Calculated properties

Pt1 Se6 Sn1 V1 (P3m1) was studied in LDA, where its net magnetic moment equals 0.14 μB/atom. C4H8CuN2O4 (P21/c) (at 2 GPa) was studied in MN15, where its net magnetic moment equals 0.05 μB/atom. TiCoNi2Ge2 (P4mm) was studied in r²SCAN-L, where its net magnetic moment equals 0.43 μB/atom. Within HSE06, Ni2GeO4 (nickel germanate) (Fd-3m) is found to have a net magnetic moment of 0.57 μB/atom. Within r2SCAN, Cr7 Ga3 (C2/m) (+4.5% uniaxial strain along [010], other dimensions held) (remark: doubtful) is found to have a net magnetic moment of 1.01 μB/atom. Cr1 Mn1 O6 Ti1 (P312) (+1.2% shear strain between [0001] and [1-100]) was studied in HSE06 (remark: not the ground state), where its net magnetic moment equals 0.56 μB/atom. Within r2SCAN, Al1 Fe1 Mn2 Ta2 (Cmcm) is found to have a net magnetic moment of 0.59 μB/atom. VSe (vanadium monoselenide) (P63/mmc) was studied in LDA (remark: not the ground state), where its net magnetic moment equals 1.19 μB/atom.